Formula & Space group & Case & Method & Surface energy per unit area [J/m²] \\
\hline
FeMnTe₂ & P3̄m1 & (101̄0) surface, 10.6 Å film & DFT-PBEsol & 0.8 \\